Relaxed structures from a DFT study of an O vacancy near the interface of HfO2 on Ge(001)

They can include metastable forms and reference structures, such as a clean host or a free molecule. Learned potentials proposed many of the starting structures, and made any amorphous part.

A periodic cell (Ge88H4Hf37O85), relaxed in r2SCAN:
214
Lattice="11.3521 0 0 0 11.3521 0 -0.0988 -0.4446 27.7928" pbc="T T T"
Ge 0.301 2.592 0.446
Ge 11.057 8.861 0.432
Ge 5.811 8.039 0.541
Ge 2.614 0.162 0.553
Ge 5.043 3.337 0.587
Ge 3.244 5.128 0.647
Ge 8.107 5.588 0.599
Ge 8.739 0.046 0.686
Ge 9.787 7.121 1.675
Ge 7.049 9.871 1.713
Ge 4.171 1.465 1.889
Ge 1.437 4.175 1.941
Ge 1.273 9.985 1.933
Ge 10.064 1.492 2.05
Ge 6.85 4.137 2.034
Ge 4.172 6.959 1.978
Ge 11.238 5.671 3.126
Ge 2.726 8.486 3.244
Ge 8.438 8.481 3.243
Ge 5.612 11.293 3.169
Ge 8.448 2.813 3.326
Ge 2.733 2.725 3.425
Ge 11.32 -0.027 3.487
Ge 5.59 5.644 3.481
Ge 1.308 7.03 4.636
Ge 7.038 1.311 4.667
Ge 9.873 4.29 4.675
Ge 4.194 9.897 4.651
Ge 9.826 9.86 4.749
Ge 4.154 4.171 4.801
Ge 7.053 7.097 4.763
Ge 1.374 1.364 4.893
Ge 8.41 -0.072 6.144
Ge 5.626 2.731 6.116
Ge 2.707 5.617 6.113
Ge 8.459 5.654 6.143
Ge 11.262 8.414 6.106
Ge 5.59 8.489 6.126
Ge 2.811 -0.095 6.183
Ge 11.245 2.825 6.153
Ge 9.84 1.363 7.548
Ge 7.035 4.185 7.518
Ge 4.157 7.025 7.509
Ge 1.335 9.826 7.529
Ge 4.232 1.336 7.578
Ge 1.327 4.214 7.572
Ge 9.871 7.031 7.588
Ge 7.017 9.869 7.575
Ge 11.244 -0.115 8.922
Ge 2.773 2.769 8.925
Ge 5.568 5.579 8.909
Ge 2.722 8.395 8.941
Ge 5.623 -0.085 9.002
Ge 8.439 2.787 8.96
Ge 11.268 5.602 9.003
Ge 8.455 8.463 8.981
Ge 1.326 1.321 10.283
Ge 7.019 6.989 10.31
Ge 4.154 9.803 10.323
Ge 7.047 1.358 10.382
Ge 4.168 4.188 10.387
Ge 9.87 4.172 10.414
Ge 1.306 7.031 10.425
Ge 9.879 9.867 10.462
Ge 2.694 -0.142 11.671
Ge 5.563 8.359 11.698
Ge 8.487 0.006 11.838
Ge 11.296 2.678 11.768
Ge 5.624 2.764 11.772
Ge 2.697 5.573 11.794
Ge 8.425 5.609 11.779
Ge 11.268 8.419 11.916
Ge 4.121 1.277 13.031
Ge 6.956 9.891 13.036
Ge 7.256 3.952 13.204
Ge 1.24 4.192 13.207
Ge 4.167 6.939 13.175
Ge 9.846 6.968 13.331
Ge 1.415 9.847 13.282
Ge 9.916 1.364 13.366
Ge 5.867 5.584 14.256
Ge 2.575 2.538 14.397
Ge 5.395 11.114 14.424
Ge 10.771 5.082 14.534
Ge 8.117 8.349 14.485
Ge 3.142 8.671 14.576
Ge 0.116 0.019 14.742
O 6.769 7.129 14.711
Ge 9.137 3.216 14.837
O 1.39 1.308 15.304
O 4.296 9.943 15.284
H 6.177 0.469 15.556
O 3.418 2.74 15.93
H 0.011 5.476 15.882
O 5.82 5.167 16.009
O 3.056 5.451 16.247
O 2.586 8.28 16.17
O 7.872 8.808 16.212
O 10.797 10.816 16.284
O 9.09 2.844 16.673
O 8.563 5.855 16.715
Hf 6.588 7.057 16.855
Hf 2.341 1.238 17.198
O 0.281 7.76 17.247
O 4.914 7.91 17.214
O 4.185 0.477 17.343
O 5.905 2.931 17.343
Hf 4.169 4.275 17.34
O 1.983 10.58 17.33
O 7.985 0.438 17.524
Hf 7.619 4.155 17.505
Hf 2.105 6.722 17.48
Hf 3.872 9.609 17.601
Hf 6.066 0.998 17.922
Hf 0.166 9.704 17.909
O 0.543 5.416 18.047
Hf 8.119 9.752 18.104
Hf 10.101 6.575 18.188
O 5.98 10.195 18.203
O 2.706 2.961 18.258
Hf 9.65 1.54 18.361
O 6.061 5.48 18.376
O 0.621 1.325 18.527
O 7.48 7.745 18.536
O 9.78 8.563 18.473
O 3.227 5.453 18.802
O 2.555 8.233 18.804
O 9.893 10.883 18.894
O 8.04 2.693 19.035
O 8.516 5.252 19.016
O 10.508 3.375 19.053
Hf 1.111 3.776 19.202
O 3.818 10.22 19.599
O 0.833 10.061 19.831
O 5.807 0.987 19.853
Hf 6.885 6.443 19.971
O 7.679 10.205 20.094
O 10.471 6.431 20.2
O 4.738 3.612 20.311
Hf 9.065 3.902 20.426
Hf 5.648 10.262 20.483
Hf 0.7 0.642 20.628
O 9.99 1.304 20.643
O 6.022 8.232 20.568
Hf 2.524 9.03 20.716
O 1.474 4.976 20.764
Hf 3.604 5.268 20.818
O 1.385 2.475 20.914
Hf 9.322 10.441 21.11
Hf 5.613 2.31 21.433
O 8.059 5.47 21.383
O 5.48 5.909 21.377
O 3.342 7.252 21.376
O 7.846 2.854 21.832
O 2.071 -0.34 21.892
O 10.414 3.765 21.908
Hf 10.806 6.927 22.042
O 9.432 8.576 22.002
O 4.206 9.562 21.994
O 0.875 8.396 22.094
O 5.69 0.224 22.236
O 10.947 -0.187 22.282
Hf 5.186 7.711 22.403
O 8.372 0.144 22.505
O 3.92 1.917 22.474
Hf 1.065 3.883 22.54
O 3.108 4.433 22.625
Hf 9.656 1.878 22.776
O 6.776 9.12 22.984
O 5.705 3.613 23.088
Hf 7.4 4.59 23.109
Hf 3.722 -0.001 23.176
O 0.652 5.755 23.308
O 0.267 2.124 23.46
O 9.417 6.343 23.532
O 6.744 6.61 23.527
Hf 0.665 9.9 23.462
Hf 6.779 -0.302 23.928
Hf 8.353 8.189 23.863
Hf 3.892 3.341 24.097
O 9.034 3.524 24.18
O 2.499 9.998 24.193
O 4.551 7.548 24.321
O 10.375 9.106 24.442
O 4.962 10.508 24.627
O 9.401 1.087 24.692
O 1.825 3.748 24.666
O 3.06 1.458 24.78
O 6.752 1.553 24.879
O 0.351 -0.112 25.11
O 8.043 9.923 25.06
O 7.201 4.716 25.163
Hf 1.121 1.777 25.264
O 4.519 4.856 25.274
Hf 1.475 5.806 25.33
Hf 9.242 5.515 25.406
Hf 5.857 6.294 25.432
O 2.07 7.669 25.475
Hf 3.614 8.947 25.521
Hf 9.812 10.684 25.647
O 8.19 7.167 25.679
Hf 8.25 2.387 25.763
O 11.04 5.811 26.072
O 11.046 2.523 26.583
O 5.106 7.89 26.703
H 0.266 8.06 26.901
O 8.527 0.642 27.012
H 5.464 2.481 26.987
O 2.346 5.212 27.004
O 8.722 4.133 27.075
O 3.229 10.062 27.136
O 1.497 1.017 27.513
O 6.623 6.125 27.638
O 9.891 9.853 27.591

A periodic cell (Ge88H4Hf37O85, charge +2), relaxed in r2SCAN:
214
Lattice="11.3521 0 0 0 11.3521 0 -0.0988 -0.4446 27.7928" pbc="T T T"
Ge 0.304 2.57 0.448
Ge 11.064 8.835 0.439
Ge 5.818 8.014 0.54
Ge 2.619 0.14 0.552
Ge 5.054 3.314 0.613
Ge 8.116 5.558 0.595
Ge 8.742 0.023 0.684
Ge 3.24 5.112 0.657
Ge 9.789 7.086 1.686
Ge 7.05 9.848 1.711
Ge 4.173 1.436 1.896
Ge 1.43 4.153 1.949
Ge 1.283 9.963 1.935
Ge 10.066 1.47 2.049
Ge 6.867 4.118 2.049
Ge 4.178 6.943 1.981
Ge 11.253 5.656 3.155
Ge 8.445 8.466 3.242
Ge 5.624 11.275 3.179
Ge 8.459 2.785 3.349
Ge 2.736 8.468 3.257
Ge 2.742 2.709 3.423
Ge 11.327 -0.046 3.481
Ge 5.599 5.629 3.478
Ge 7.041 1.286 4.682
Ge 9.88 4.265 4.7
Ge 1.324 7.015 4.653
Ge 9.838 9.841 4.742
Ge 4.205 9.88 4.665
Ge 4.168 4.154 4.793
Ge 7.06 7.083 4.759
Ge 1.383 1.346 4.881
Ge 8.428 -0.094 6.143
Ge 5.635 2.721 6.119
Ge 2.735 5.605 6.114
Ge 11.28 8.41 6.107
Ge 5.608 8.476 6.136
Ge 2.825 -0.1 6.188
Ge 11.275 2.813 6.164
Ge 8.471 5.653 6.153
Ge 9.847 1.349 7.539
Ge 7.043 4.173 7.514
Ge 4.167 7.018 7.515
Ge 1.353 9.814 7.529
Ge 4.251 1.327 7.585
Ge 1.366 4.209 7.58
Ge 9.897 7.03 7.589
Ge 7.037 9.858 7.582
Ge 11.277 -0.108 8.92
Ge 5.596 5.583 8.913
Ge 5.641 -0.096 9.006
Ge 2.815 2.768 8.959
Ge 8.458 2.786 8.953
Ge 11.302 5.602 8.996
Ge 2.744 8.396 8.95
Ge 8.486 8.462 8.994
Ge 1.363 1.308 10.288
Ge 7.038 6.991 10.308
Ge 4.178 9.797 10.334
Ge 7.077 1.349 10.37
Ge 4.215 4.193 10.41
Ge 9.906 4.162 10.389
Ge 1.33 7.028 10.428
Ge 9.909 9.87 10.458
Ge 2.737 -0.131 11.692
Ge -0.018 2.673 11.749
Ge 8.482 5.632 11.741
Ge 5.596 8.364 11.712
Ge 8.513 0.006 11.837
Ge 5.673 2.744 11.785
Ge 2.725 5.581 11.812
Ge -0.041 8.435 11.928
Ge 6.983 9.902 13.043
Ge 4.15 1.294 13.056
Ge 7.264 4.043 13.155
Ge 1.257 4.181 13.197
Ge 4.186 6.956 13.187
Ge 9.982 1.335 13.342
Ge 9.851 6.992 13.319
Ge 1.445 9.867 13.303
Ge 5.875 5.613 14.282
Ge 5.437 -0.215 14.443
Ge 2.595 2.553 14.421
Ge 10.792 5.103 14.524
Ge 8.132 8.36 14.499
Ge 9.145 3.255 14.619
Ge 3.175 8.692 14.582
O 6.779 7.154 14.708
Ge 0.154 0.025 14.791
O 1.416 1.324 15.314
O 4.33 9.964 15.272
H 6.229 0.49 15.562
O 3.446 2.742 15.938
H -0.032 5.362 15.926
O 5.875 5.157 16.012
O 3.098 5.454 16.243
O 2.611 8.284 16.156
O 7.892 8.824 16.208
O 10.818 10.846 16.328
O 8.857 2.934 16.36
O 8.579 5.893 16.694
Hf 6.612 7.076 16.87
Hf 2.391 1.243 17.213
O 0.315 7.743 17.215
O 4.935 7.931 17.2
O 2.025 10.588 17.299
O 4.235 0.501 17.367
O 5.885 2.94 17.362
Hf 4.189 4.281 17.376
O 8.066 0.424 17.519
Hf 7.605 4.171 17.462
Hf 2.137 6.721 17.475
Hf 3.912 9.629 17.613
Hf 6.141 1.018 17.945
Hf 0.232 9.671 17.916
O 0.567 5.407 18.018
Hf 8.156 9.746 18.115
Hf 10.118 6.566 18.166
O 6.017 10.213 18.188
O 2.709 2.978 18.262
Hf 9.707 1.463 18.408
O 6.061 5.506 18.367
O 9.813 8.557 18.41
O 0.64 1.303 18.525
O 7.506 7.751 18.545
O 3.247 5.475 18.806
O 2.564 8.252 18.785
O 8.065 2.664 18.928
O 10.501 3.36 18.958
O 8.523 5.235 18.99
O 9.945 10.846 18.971
Hf 1.103 3.769 19.196
O 3.849 10.217 19.605
O 0.894 10.055 19.818
O 5.853 0.982 19.867
Hf 6.902 6.438 19.973
O 7.694 10.195 20.089
O 10.489 6.446 20.172
O 4.742 3.603 20.295
Hf 9.062 3.866 20.384
Hf 5.669 10.259 20.499
Hf 0.711 0.623 20.626
O 9.974 1.34 20.606
O 6.035 8.224 20.569
Hf 2.548 9.02 20.72
O 1.48 4.969 20.753
Hf 3.615 5.259 20.821
O 1.38 2.462 20.901
Hf 9.31 10.413 21.146
Hf 5.603 2.304 21.437
O 8.087 5.452 21.36
O 5.5 5.893 21.38
O 3.358 7.241 21.371
O 7.833 2.849 21.79
O 10.419 3.765 21.863
O 2.072 11 21.902
Hf 10.815 6.909 22.028
O 9.43 8.554 22.001
O 4.218 9.553 21.999
O 0.876 8.388 22.084
O 5.691 0.219 22.248
O 10.945 -0.182 22.253
Hf 5.199 7.701 22.404
O 8.372 0.15 22.512
O 3.911 1.905 22.475
Hf 1.069 3.876 22.528
O 3.111 4.422 22.622
Hf 9.65 1.885 22.768
O 6.79 9.117 22.979
O 5.708 3.599 23.088
Hf 7.4 4.586 23.084
Hf 3.725 -0.014 23.188
O 0.655 5.742 23.304
O 0.258 2.125 23.45
Hf 0.673 9.898 23.448
O 9.423 6.331 23.527
O 6.756 6.603 23.524
Hf 6.778 -0.315 23.941
Hf 8.36 8.177 23.868
Hf 3.892 3.327 24.097
O 9.026 3.5 24.147
O 2.502 9.966 24.192
O 4.561 7.531 24.322
O 10.379 9.104 24.43
O 4.964 10.492 24.635
O 9.408 1.077 24.69
O 1.826 3.734 24.658
O 3.056 1.442 24.783
O 6.749 1.539 24.892
O 0.357 -0.12 25.098
O 7.216 4.702 25.149
O 8.05 9.911 25.065
Hf 1.117 1.772 25.251
O 4.526 4.837 25.281
Hf 1.475 5.784 25.331
Hf 9.245 5.505 25.393
Hf 5.864 6.273 25.427
O 2.083 7.639 25.503
Hf 3.617 8.923 25.524
Hf 9.821 10.673 25.647
O 8.2 7.153 25.684
Hf 8.253 2.374 25.752
O 11.042 5.79 26.075
O 11.052 2.503 26.591
O 5.116 7.865 26.706
H 0.254 8.026 26.902
O 8.539 0.618 27.015
H 5.479 2.46 27.014
O 2.34 5.163 27.009
O 8.726 4.113 27.072
O 3.239 10.042 27.144
O 1.499 0.995 27.528
O 6.635 6.101 27.649
O 9.893 9.82 27.605

A periodic cell (Ge88H4Hf37O85), relaxed in r2SCAN:
214
Lattice="11.3521 0 0 0 11.3521 0 -0.0988 -0.4446 27.7928" pbc="T T T"
Ge 0.339 2.589 0.427
Ge 2.632 0.164 0.525
Ge 5.832 8.028 0.518
Ge 11.09 8.85 0.466
Ge 5.094 3.343 0.624
Ge 8.104 5.572 0.611
Ge 8.757 0.043 0.743
Ge 3.271 5.115 0.666
Ge 9.804 7.103 1.686
Ge 7.07 9.853 1.721
Ge 4.195 1.453 1.882
Ge 1.315 10.001 1.943
Ge 1.462 4.161 1.954
Ge 4.192 6.973 1.972
Ge 10.111 1.518 2.062
Ge 6.881 4.14 2.087
Ge 11.266 5.662 3.14
Ge 8.457 8.471 3.249
Ge 5.636 11.287 3.168
Ge 2.75 8.49 3.257
Ge 2.762 2.714 3.427
Ge 8.485 2.805 3.363
Ge -0.003 -0.017 3.486
Ge 5.601 5.662 3.489
Ge 1.332 7.035 4.646
Ge 7.056 1.305 4.681
Ge 9.907 4.295 4.71
Ge 4.225 9.904 4.667
Ge 9.85 9.866 4.739
Ge 4.172 4.176 4.798
Ge 7.072 7.102 4.777
Ge 1.403 1.365 4.901
Ge 8.429 -0.081 6.142
Ge 5.641 2.733 6.112
Ge 2.724 5.617 6.115
Ge 11.279 8.42 6.098
Ge 5.61 8.489 6.141
Ge 2.833 -0.096 6.192
Ge 11.278 2.827 6.172
Ge 8.473 5.659 6.156
Ge 9.851 1.36 7.546
Ge 7.047 4.179 7.522
Ge 4.165 7.029 7.517
Ge 1.351 9.823 7.528
Ge 4.254 1.347 7.585
Ge 1.359 4.232 7.601
Ge 9.889 7.051 7.59
Ge 7.041 9.873 7.593
Ge 11.256 -0.121 8.919
Ge 5.572 5.571 8.91
Ge 2.727 8.396 8.947
Ge 5.627 -0.086 9.004
Ge 2.792 2.761 8.954
Ge 8.453 2.784 8.959
Ge 11.273 5.619 9.008
Ge 8.469 8.457 9.001
Ge 1.345 1.3 10.294
Ge 7.02 6.98 10.311
Ge 4.151 9.812 10.333
Ge 7.071 1.349 10.379
Ge 4.191 4.188 10.415
Ge 9.89 4.165 10.409
Ge 1.303 7.054 10.44
Ge 9.906 9.862 10.474
Ge 2.661 -0.177 11.712
Ge 5.556 8.361 11.679
Ge 8.494 -0.016 11.835
Ge -0.033 2.661 11.753
Ge 5.627 2.713 11.784
Ge 2.667 5.567 11.788
Ge 8.431 5.596 11.757
Ge 11.278 8.429 11.971
Ge 4.096 1.262 13.047
Ge 6.944 9.89 13.024
Ge 4.1 6.994 13.134
Ge 7.18 4.024 13.184
Ge 1.227 4.185 13.215
Ge 9.957 1.327 13.345
Ge 9.828 6.95 13.325
Ge 1.356 9.899 13.42
Ge 5.741 5.612 14.224
Ge 2.569 2.548 14.413
Ge 8.072 8.295 14.429
Ge 5.403 11.117 14.428
Ge 10.741 5.062 14.54
Ge 9.095 3.223 14.601
Ge 3.109 8.68 14.609
O 6.71 7.11 14.698
Ge 0.072 0.107 14.96
O 4.339 9.914 15.297
O 1.393 1.392 15.383
H 6.2 0.468 15.551
O 3.5 2.733 15.905
O 5.686 5.216 15.97
H 11.235 5.289 15.962
O 2.936 5.38 16.206
O 2.675 8.229 16.232
O 7.904 8.712 16.18
O 8.926 2.795 16.36
O 8.498 5.77 16.64
O 10.826 -0.153 16.659
Hf 6.654 6.95 16.835
O 0.196 7.689 17.106
Hf 2.493 1.299 17.223
O 2.11 10.626 17.192
O 5.936 2.939 17.319
Hf 4.206 4.32 17.295
O 5.064 7.929 17.336
O 4.322 0.532 17.424
O 8.137 0.278 17.46
Hf 7.71 4.067 17.52
Hf 2.027 6.618 17.465
Hf 3.989 9.627 17.558
Hf 0.537 9.542 17.943
Hf 6.258 1.055 17.977
Hf 9.85 1.375 18.037
Hf 8.066 9.669 18.025
O 0.486 5.383 18.086
O 2.755 3.083 18.24
Hf 10.001 6.755 18.183
O 6.024 10.21 18.167
O 6.191 5.439 18.358
O 9.917 8.988 18.411
O 7.818 7.581 18.508
O 0.843 1.382 18.556
O 3.398 5.617 18.71
O 2.236 8.311 18.731
O 10.491 3.183 18.83
O 8.093 2.486 18.864
O 8.69 5.118 19.011
Hf 1.071 3.685 19.168
O 10.039 0.084 19.549
O 3.868 10.073 19.561
O 0.873 10.115 19.828
O 5.861 0.937 19.878
Hf 6.995 6.367 19.988
O 10.51 6.866 20.039
O 7.718 10.159 20.018
O 4.797 3.579 20.266
Hf 9.174 3.695 20.42
O 6.124 8.182 20.527
Hf 5.679 10.219 20.476
Hf 0.545 0.705 20.623
O 1.609 4.98 20.634
Hf 3.66 5.245 20.729
Hf 2.476 9.013 20.738
O 1.398 2.505 20.917
O 10.205 1.98 21.097
Hf 9.281 10.23 21.179
O 8.105 5.359 21.35
O 3.386 7.242 21.271
Hf 5.607 2.278 21.444
O 5.537 5.879 21.354
O 10.613 4.556 21.605
O 7.837 2.809 21.848
O 1.997 10.995 21.905
Hf 10.764 6.708 21.995
O 9.355 8.395 22.03
O 4.204 9.533 21.964
O 0.831 8.345 22.062
O 10.84 -0.232 22.237
O 5.672 0.18 22.243
O 3.906 1.887 22.437
Hf 5.196 7.676 22.365
O 8.335 0.039 22.515
Hf 1.084 3.95 22.462
O 3.129 4.426 22.567
Hf 9.488 1.757 22.903
O 6.768 9.075 22.981
O 5.701 3.582 23.084
Hf 7.405 4.561 23.104
Hf 3.676 -0.032 23.157
O 0.775 5.817 23.33
O 0.13 2.264 23.443
Hf 0.645 9.855 23.402
O 6.747 6.578 23.522
O 9.394 6.237 23.564
Hf 8.346 8.114 23.889
Hf 6.728 -0.383 23.952
Hf 3.856 3.318 24.053
O 2.479 9.899 24.148
O 8.998 3.451 24.17
O 4.541 7.516 24.279
O 10.36 9.06 24.426
O 1.835 3.734 24.622
O 4.915 10.483 24.626
O 2.987 1.415 24.703
O 9.413 1.011 24.826
O 6.776 1.496 24.85
O 0.336 -0.137 25.049
O 8.033 9.872 25.077
Hf 1.044 1.787 25.183
O 7.19 4.69 25.162
O 4.493 4.828 25.244
Hf 1.489 5.772 25.344
Hf 9.235 5.459 25.444
Hf 5.832 6.248 25.414
Hf 3.603 8.907 25.517
O 2.095 7.62 25.58
O 8.213 7.124 25.71
Hf 9.825 10.585 25.674
Hf 8.222 2.32 25.827
O 11.046 5.762 26.073
O 11.058 2.533 26.576
O 5.127 7.867 26.673
H 0.276 8.053 26.921
H 5.546 2.515 27.022
O 2.359 5.107 27.004
O 8.46 0.616 27.076
O 8.699 4.082 27.096
O 3.248 10.06 27.114
O 1.502 1 27.485
O 6.617 6.089 27.633
O 9.908 9.84 27.634

A periodic cell (Ge88H4Hf37O85), relaxed in r2SCAN:
214
Lattice="11.3521 0 0 0 11.3521 0 -0.0988 -0.4446 27.7928" pbc="T T T"
Ge 0.221 2.504 0.445
Ge 5.736 7.958 0.54
Ge 10.982 8.74 0.47
Ge 2.522 0.093 0.55
Ge 4.941 3.226 0.59
Ge 8.004 5.496 0.617
Ge 3.165 5.018 0.663
Ge 8.676 11.285 0.723
Ge 9.691 7.009 1.713
Ge 6.964 9.777 1.737
Ge 4.078 1.371 1.909
Ge 1.199 9.892 1.936
Ge 6.747 4.028 2.04
Ge 1.343 4.088 1.955
Ge 4.092 6.865 1.97
Ge 9.998 1.399 2.067
Ge 11.174 5.599 3.167
Ge 2.669 8.409 3.237
Ge 5.543 11.219 3.193
Ge 8.378 2.731 3.331
Ge 8.365 8.406 3.265
Ge 2.662 2.658 3.441
Ge 5.519 5.571 3.473
Ge 11.266 11.245 3.495
Ge 6.967 1.237 4.691
Ge 9.789 4.203 4.691
Ge 1.253 6.967 4.657
Ge 4.118 9.812 4.66
Ge 4.089 4.114 4.81
Ge 6.977 7.02 4.77
Ge 9.762 9.79 4.76
Ge 1.311 1.289 4.9
Ge 5.576 2.688 6.125
Ge 2.663 5.57 6.133
Ge 5.539 8.442 6.131
Ge 11.225 8.375 6.116
Ge 11.207 2.777 6.16
Ge 8.413 5.61 6.152
Ge 2.777 11.213 6.186
Ge 8.36 11.223 6.158
Ge 6.986 4.146 7.529
Ge 4.106 6.991 7.527
Ge 1.297 9.793 7.536
Ge 4.19 1.294 7.588
Ge 9.793 1.314 7.55
Ge 1.286 4.167 7.597
Ge 9.834 6.992 7.592
Ge 6.955 9.82 7.595
Ge 11.242 -0.113 8.931
Ge 5.554 5.576 8.922
Ge 5.587 -0.1 9.019
Ge 2.781 2.761 8.953
Ge 8.421 2.767 8.961
Ge 11.252 5.594 9.008
Ge 2.696 8.388 8.961
Ge 8.452 8.457 8.984
Ge 1.335 1.3 10.306
Ge 7.008 6.986 10.315
Ge 7.036 1.34 10.382
Ge 9.868 4.143 10.41
Ge 4.169 4.185 10.417
Ge 1.275 7.035 10.44
Ge 4.109 9.807 10.361
Ge 9.873 9.855 10.463
Ge 5.58 8.404 11.699
Ge 2.678 -0.128 11.763
Ge 8.52 0.03 11.826
Ge -0.006 2.696 11.767
Ge 5.659 2.761 11.783
Ge 2.709 5.625 11.79
Ge 8.452 5.628 11.754
Ge -0.042 8.489 11.948
Ge 6.969 9.949 13.033
Ge 4.138 1.319 13.06
Ge 7.214 4.053 13.197
Ge 1.271 4.235 13.202
Ge 4.131 7.037 13.163
Ge 9.852 7 13.292
Ge 9.97 1.372 13.358
Ge 1.372 9.918 13.457
Ge 5.815 5.687 14.219
Ge 5.482 -0.131 14.446
Ge 2.667 2.663 14.428
Ge 8.144 8.382 14.436
Ge 10.808 5.148 14.53
Ge 9.158 3.305 14.595
Ge 3.197 8.778 14.628
O 6.783 7.179 14.696
Ge 0.173 0.229 14.941
O 4.416 10.027 15.33
O 1.477 1.508 15.387
H 6.269 0.574 15.57
O 3.59 2.812 15.925
H -0.033 5.395 15.94
O 5.748 5.279 15.964
O 2.996 5.453 16.209
O 2.728 8.314 16.244
O 7.95 8.771 16.193
O 8.98 2.873 16.353
O 10.883 -0.091 16.606
O 8.555 5.839 16.654
Hf 6.699 7.019 16.833
O 0.226 7.74 17.089
Hf 2.547 1.377 17.236
O 2.161 10.702 17.206
O 5.978 3.003 17.33
Hf 4.261 4.397 17.311
O 5.115 8.005 17.329
O 8.184 0.328 17.446
O 4.371 0.617 17.459
Hf 7.747 4.126 17.508
Hf 2.059 6.678 17.458
Hf 4.05 9.715 17.555
Hf 0.586 9.591 17.924
Hf 6.32 1.125 18.005
Hf 9.892 1.423 18.022
Hf 8.108 9.724 18.031
O 0.514 5.436 18.077
O 2.777 3.163 18.241
Hf 10.03 6.804 18.175
O 6.067 10.282 18.17
O 6.209 5.497 18.349
O 9.961 9.039 18.412
O 0.86 1.447 18.543
O 7.85 7.635 18.519
O 3.422 5.686 18.723
O 2.231 8.351 18.742
O 8.109 2.52 18.846
O 10.497 3.233 18.838
O 8.698 5.158 19.018
Hf 1.078 3.737 19.162
O 10.058 0.128 19.532
O 3.896 10.11 19.562
O 0.898 10.176 19.812
O 5.901 0.98 19.902
Hf 7.007 6.412 19.988
O 10.514 6.893 20.042
O 7.738 10.194 20.02
O 4.79 3.611 20.275
Hf 9.167 3.724 20.422
O 6.13 8.223 20.527
Hf 5.699 10.26 20.488
Hf 0.547 0.745 20.619
O 1.603 5.018 20.639
Hf 3.655 5.282 20.735
Hf 2.484 9.055 20.732
O 1.399 2.542 20.915
O 10.198 2.01 21.1
Hf 9.3 10.241 21.174
O 5.533 5.918 21.339
O 3.378 7.279 21.279
O 8.093 5.378 21.352
Hf 5.594 2.311 21.46
O 10.603 4.584 21.608
O 1.994 -0.33 21.913
O 7.825 2.83 21.851
Hf 10.754 6.729 21.996
O 0.82 8.373 22.039
O 9.337 8.406 22.027
O 4.207 9.57 21.963
O 10.841 -0.206 22.228
O 5.667 0.214 22.264
Hf 5.19 7.709 22.36
O 8.331 0.042 22.503
O 3.891 1.908 22.453
Hf 1.071 3.971 22.46
O 3.116 4.451 22.575
Hf 9.469 1.762 22.897
O 6.753 9.101 22.978
O 5.687 3.607 23.103
Hf 7.401 4.578 23.111
Hf 3.671 -0.015 23.172
O 0.765 5.842 23.329
O 0.113 2.271 23.441
Hf 0.645 9.872 23.389
O 6.731 6.606 23.514
O 9.372 6.236 23.573
Hf 8.323 8.117 23.883
Hf 6.723 -0.368 23.962
Hf 3.828 3.335 24.059
O 2.478 9.889 24.134
O 8.98 3.444 24.189
O 4.526 7.541 24.273
O 10.366 9.05 24.412
O 1.801 3.738 24.614
O 4.909 10.505 24.645
O 2.947 1.424 24.713
O 9.43 0.971 24.804
O 6.808 1.497 24.881
O 0.341 -0.149 25.05
O 8.035 9.871 25.064
Hf 1.002 1.787 25.181
O 7.166 4.741 25.151
O 4.45 4.851 25.251
Hf 1.463 5.769 25.341
Hf 5.796 6.264 25.407
Hf 9.193 5.473 25.458
Hf 3.575 8.907 25.526
O 2.081 7.61 25.607
O 8.2 7.153 25.721
Hf 9.83 10.551 25.675
Hf 8.288 2.274 25.85
O 11.019 5.728 26.066
O 10.944 2.451 26.585
O 5.074 7.851 26.692
H 0.157 7.926 26.927
H 5.348 2.38 26.983
O 2.281 5.045 27.001
O 8.458 0.541 27.069
O 8.648 4.054 27.093
O 3.184 10.046 27.121
O 1.402 0.939 27.515
O 6.56 6.059 27.628
O 9.826 9.736 27.625
